First-principles data

Within r2SCAN meta-GGA, a neutral V_N center in MnTh₂N₃ (Immm) (N-rich growth conditions) is found to have a defect formation enthalpy ΔHf of 3.17 eV.